formula & space group & functional & result \\
\hline
orthorhombic La$_3$AlC$_3$ & #51 & r2SCAN+rVV10 & ρ 5.24 g/cm^3; decomposition energy ΔE$_d$ (compound minus competing phases) -9 meV/atom; cohesive energy 6.03 eV per atom; D(E$_F$) 0.48 per eV per atom \\
Hf3TaVSi3N & P-31m & r²SCAN & ρ 10.82 g/cm^3; cohesive energy 6.70 eV per atom; D(E$_F$) 0.489 per eV per atom \\
tetragonal Zn$_4$P$_2$BrCl & #121 & r²SCAN & bulk modulus 51 GPa \\
Na7CuMo4O16 & P2/m & r²SCAN & bulk modulus 64 GPa \\